First-principles data

formula & space group & system & method & work function φ [eV] \\
\hline
(100)-oriented ZrTi₃N₄ surface & I4/mmm & 10.8 Å thick & DFT (LDA) & 3.10 \\